Compound & Symmetry & Case & Theory & Remark & Result \\
\hline
tetragonal CCr2NNb2 & P4mm & (001) biaxial strain, ε = -2.25% & LDA & - & calculated E_g 0.0 eV \\
cubic KMo2O4 & Fd-3m & - & PBEsol & not the ground state & volumetric mass density 5.038 g cm⁻³; average nearest-neighbour interatomic distance 2.130 Å; lattice parameter a 9.197 Å; mean K-site bond distance (CN = 4) 2.417 Å \\
tetragonal GaLaO4Sr & I4mm & (110) biaxial strain, ε = +1% & PBEsol & - & strain along the (110) plane normal -0.808 % \\
Ca3Hf3Cd2C2 & P-4m2 & +1.5% biaxial strain in the (001) plane & r²SCAN & - & cell volume per atom 22 Å3/atom \\
Ga6AlP3As4 & R3m & - & GFN1-xTB (tight binding) & - & lowest zone-center optical phonon frequency (negative if imaginary) 31.13 cm-1 \\
Au3Cu & Pm-3m & -1% uniaxial strain along [001] & r²SCAN & doubtful & DOS near E_F (about ±0.2 eV) 0.317 states/eV per atom \\
ZnAl2ZrN4 & Pm & at 9 GPa & RPBE & - & m_e* 0.38 m0 \\
trigonal Hf4PtS2Se8 & P3m1 & - & r²SCAN+D3(BJ) & - & volumetric mass density 7.425 g cm⁻³; average nearest-neighbour interatomic distance 2.610 Å; lattice parameter a 3.716 Å; lattice parameter c 30.02 Å; mean Pt-site bond distance (CN = 6) 2.510 Å \\
monoclinic Co2Ge4NiPd & Pm & (001) biaxial strain, ε = +0.75% & PBE & - & cell volume per atom 14 Å3/atom \\
InSScTe2 & - & freestanding sheet, under an in-plane biaxial strain of -2% & PBEsol & doubtful & ionization potential (IP) 4.7 eV \\
L12 Cu3Pd & - & - & PET-MAD-S 1.6 (machine-learned potential) & - & modulus of rigidity (Hill average) 54.51 GPa; Young's modulus E in the Hill approximation 144.4 GPa; C11 177.2 GPa; C12 117.1 GPa; C44 81.11 GPa; ν_VRH 0.325 \\
orthorhombic AlCu6Sn & Pmm2 & uniaxially strained by +3% along [001], zero transverse strain & PBEsol & - & calculated E_g 0.0 eV \\
TiMoC & P3m1 & - & PBEsol & - & cell volume per atom 12 Å3/atom \\
trigonal As2In3P & P3m1 & - & GFN1-xTB (tight binding) & - & cell volume per atom 28 Å3/atom \\
tetragonal NbO8Sn2Zr & P-4m2 & - & MACE-MPA-0 (machine-learned potential) & - & enthalpy of formation -2.4 eV/atom \\
hexagonal Sc2SeTe2 & P-6m2 & +2% biaxial strain parallel to (0001), zero out-of-plane strain & PBE & - & average nearest-neighbour interatomic distance 2.837 Å; min. Sc–1NN distance 2.569 Å; longest center-to-vertex distance in the Sc coordination polyhedron 3.081 Å \\